Simulation summary

Si(111) covered by 1 ML H (one per top Si atom), etch step (*Si)3SiH + Cl2(g) → (*Si)3SiCl + HCl(g) (Cl2 replacing H), 1.15 nm² surface cell / r2SCAN+rVV10 (remark: not checked against measurements) / adsorption energy of the reactant in the initial state, negative when bound -0.23 eV / E_rxn, isolated reactants to isolated products -2.80 eV / energy of reaction from the isolated reactants to the adsorbed products, without desorption -2.89 eV / energy change on desorption of the gaseous product 0.09 eV